r²SCAN+rVV10 predicts that monoclinic C28H22CuF12N8OP2 (space group C2) has an electric field gradient Vzz at Cu of 12.3 ×10²¹ V/m², an EFG asymmetry parameter η at the Cu site of 0.45, a magnitude of CQ(Cu) of 65.5 MHz, a highest ν_NQR(Cu) of 33.8 MHz, an electric field gradient Vzz at P of 0.65 ×10²¹ V/m² and an EFG asymmetry parameter η at the P site of 0.25.
r²SCAN gives tetragonal FePt6Zn (space group P4/mmm) an electric field gradient Vzz at Fe of 1.06 ×10²¹ V/m², an EFG asymmetry parameter η at the Fe site of 0.00, an electric field gradient Vzz at Zn of 0.43 ×10²¹ V/m², an EFG asymmetry parameter η at the Zn site of 0.00, a magnitude of CQ(Zn) of 1.26 MHz and a highest ν_NQR(Zn) of 0.379 MHz.
r²SCAN+rVV10 predicts that Rb2SrI2Cl2 (space group I4/mmm) has an electric field gradient Vzz at Rb of -0.56 ×10²¹ V/m², an EFG asymmetry parameter η at the Rb site of 0.00, a magnitude of CQ(Rb) of 1.81 MHz, a highest ν_NQR(Rb) of 0.904 MHz, an electric field gradient Vzz at Sr of 3.36 ×10²¹ V/m² and an EFG asymmetry parameter η at the Sr site of 0.00.
r²SCAN predicts that tetragonal LaLiOS (space group P4/nmm) has an electric field gradient Vzz at S of -0.88 ×10²¹ V/m², an EFG asymmetry parameter η at the S site of 0.00, a magnitude of CQ(S) of 1.48 MHz and a highest ν_NQR(S) of 0.739 MHz.
r²SCAN predicts that rhombohedral Ir4Sc3Sn (space group R-3m) has an electric field gradient Vzz at Sn of 1.30 ×10²¹ V/m² and an EFG asymmetry parameter η at the Sn site of 0.00.
r²SCAN predicts that monoclinic C3Cr2LaY (space group Cm) has an electric field gradient Vzz at La of -18.4 ×10²¹ V/m², an EFG asymmetry parameter η at the La site of 0.07, a magnitude of CQ(La) of 91.8 MHz, a highest ν_NQR(La) of 19.7 MHz, an electric field gradient Vzz at Y of 7.41 ×10²¹ V/m² and an EFG asymmetry parameter η at the Y site of 0.65.
r²SCAN predicts that orthorhombic In4LaRh2Y (space group Amm2) has an electric field gradient Vzz at La of 5.41 ×10²¹ V/m², an EFG asymmetry parameter η at the La site of 0.75, a magnitude of CQ(La) of 26.9 MHz, a highest ν_NQR(La) of 5.43 MHz, an electric field gradient Vzz at Y of 9.23 ×10²¹ V/m² and an EFG asymmetry parameter η at the Y site of 0.82.
r²SCAN+rVV10 gives orthorhombic AsInY2 (space group Cmcm) an electric field gradient Vzz at In of -5.11 ×10²¹ V/m², an EFG asymmetry parameter η at the In site of 0.47, a magnitude of CQ(In) of 95.5 MHz, a highest ν_NQR(In) of 15.6 MHz, an electric field gradient Vzz at As of -6.33 ×10²¹ V/m² and an EFG asymmetry parameter η at the As site of 0.02.
r²SCAN+U gives triclinic Mn9O13Zn2 (space group P-1) an electric field gradient Vzz at Zn of -1.81 ×10²¹ V/m², an EFG asymmetry parameter η at the Zn site of 0.81, a magnitude of CQ(Zn) of 5.35 MHz and a highest ν_NQR(Zn) of 1.46 MHz.
r²SCAN+rVV10 predicts that PbAt2 (space group R-3m) has an electric field gradient Vzz at Pb of -0.44 ×10²¹ V/m², an EFG asymmetry parameter η at the Pb site of 0.00, an electric field gradient Vzz at At of 11.0 ×10²¹ V/m² and an EFG asymmetry parameter η at the At site of 0.00.
r²SCAN+rVV10 gives SrZnSb2 (space group P4/nmm) an electric field gradient Vzz at Sr of 0.61 ×10²¹ V/m², an EFG asymmetry parameter η at the Sr site of 0.00, a magnitude of CQ(Sr) of 4.52 MHz, a highest ν_NQR(Sr) of 0.753 MHz, an electric field gradient Vzz at Zn of -1.35 ×10²¹ V/m² and an EFG asymmetry parameter η at the Zn site of 0.00.
r²SCAN gives tetragonal FeHfMnTi (space group P4mm) an electric field gradient Vzz at Hf of -4.94 ×10²¹ V/m², an EFG asymmetry parameter η at the Hf site of 0.00, a magnitude of CQ(Hf) of 403 MHz, a highest ν_NQR(Hf) of 86.3 MHz, an electric field gradient Vzz at Ti of 0.52 ×10²¹ V/m² and an EFG asymmetry parameter η at the Ti site of 0.00.
r²SCAN predicts that ScTi2Al5 (space group I4/mmm) has an electric field gradient Vzz at Sc of 0.38 ×10²¹ V/m², an EFG asymmetry parameter η at the Sc site of 0.00, a magnitude of CQ(Sc) of 2.05 MHz, a highest ν_NQR(Sc) of 0.439 MHz, an electric field gradient Vzz at Ti of 2.12 ×10²¹ V/m² and an EFG asymmetry parameter η at the Ti site of 0.00.
r²SCAN+U predicts that Ba2MnSi2O7 (space group C2/c) has an electric field gradient Vzz at Ba of -7.20 ×10²¹ V/m², an EFG asymmetry parameter η at the Ba site of 0.60, a magnitude of CQ(Ba) of 41.1 MHz, a highest ν_NQR(Ba) of 21.7 MHz, an electric field gradient Vzz at Mn of -4.41 ×10²¹ V/m² and an EFG asymmetry parameter η at the Mn site of 0.37.
r²SCAN+rVV10 predicts that tetragonal La2SrTe4 (space group I-42d) has an electric field gradient Vzz at Sr of 2.24 ×10²¹ V/m², an EFG asymmetry parameter η at the Sr site of 0.00, a magnitude of CQ(Sr) of 16.5 MHz, a highest ν_NQR(Sr) of 2.75 MHz, an electric field gradient Vzz at La of 5.11 ×10²¹ V/m² and an EFG asymmetry parameter η at the La site of 0.45.
r²SCAN predicts that tetragonal AlNi4Zn3 (space group P4/mmm) has an electric field gradient Vzz at Al of -0.29 ×10²¹ V/m², an EFG asymmetry parameter η at the Al site of 0.00, a magnitude of CQ(Al) of 1.03 MHz and a highest ν_NQR(Al) of 0.310 MHz.
r²SCAN gives tetragonal Al8Cu4Mg (space group I4/mmm) an electric field gradient Vzz at Mg of -0.29 ×10²¹ V/m², an EFG asymmetry parameter η at the Mg site of 0.00, a magnitude of CQ(Mg) of 1.40 MHz, a highest ν_NQR(Mg) of 0.421 MHz, an electric field gradient Vzz at Cu of -2.02 ×10²¹ V/m² and an EFG asymmetry parameter η at the Cu site of 0.20.
r²SCAN predicts that tetragonal MgP2Ru2 (space group I4/mmm) has an electric field gradient Vzz at Mg of -0.76 ×10²¹ V/m², an EFG asymmetry parameter η at the Mg site of 0.00, a magnitude of CQ(Mg) of 3.68 MHz, a highest ν_NQR(Mg) of 1.10 MHz, an electric field gradient Vzz at Ru of -0.09 ×10²¹ V/m² and an EFG asymmetry parameter η at the Ru site of 0.00.
r²SCAN predicts that trigonal Ga2InLaPd2 (space group P-3m1) has an electric field gradient Vzz at La of -0.32 ×10²¹ V/m², an EFG asymmetry parameter η at the La site of 0.00, a magnitude of CQ(La) of 1.60 MHz, a highest ν_NQR(La) of 0.343 MHz, an electric field gradient Vzz at Pd of 0.61 ×10²¹ V/m² and an EFG asymmetry parameter η at the Pd site of 0.00.
r²SCAN+rVV10 gives orthorhombic Ag2Cl5Na (space group Cmcm) an electric field gradient Vzz at Na of -0.91 ×10²¹ V/m², an EFG asymmetry parameter η at the Na site of 0.05, a magnitude of CQ(Na) of 2.28 MHz, a highest ν_NQR(Na) of 1.14 MHz, an electric field gradient Vzz at Ag of -7.58 ×10²¹ V/m² and an EFG asymmetry parameter η at the Ag site of 0.58.
r²SCAN+rVV10 predicts that triclinic C13H16ClNOS (space group P-1) has an electric field gradient Vzz at Cl of 2.42 ×10²¹ V/m², an EFG asymmetry parameter η at the Cl site of 0.31, a magnitude of CQ(Cl) of 4.79 MHz and a highest ν_NQR(Cl) of 2.43 MHz.
r²SCAN gives orthorhombic Ca7Ge3N2 (space group Cmmm) an electric field gradient Vzz at N of 0.71 ×10²¹ V/m², an EFG asymmetry parameter η at the N site of 0.08, a magnitude of CQ(N) of 0.350 MHz and a highest ν_NQR(N) of 0.269 MHz.
r²SCAN+U gives C8H8N2Na2O14U (space group P-1) an electric field gradient Vzz at Na of 0.56 ×10²¹ V/m², an EFG asymmetry parameter η at the Na site of 0.59, a magnitude of CQ(Na) of 1.40 MHz, a highest ν_NQR(Na) of 0.739 MHz, an electric field gradient Vzz at U of 106 ×10²¹ V/m² and an EFG asymmetry parameter η at the U site of 0.32.
r²SCAN+rVV10 gives Ra2SrN2 (space group P-3m1) an electric field gradient Vzz at N of -0.71 ×10²¹ V/m², an EFG asymmetry parameter η at the N site of 0.00, a magnitude of CQ(N) of 0.351 MHz and a highest ν_NQR(N) of 0.264 MHz.